Calculated properties

When Ni4ZnAl(1 0 0) surface in C2/m (film thickness 3.8 Å) is calculated with DFT (PBEsol), the work function is 4.44 eV.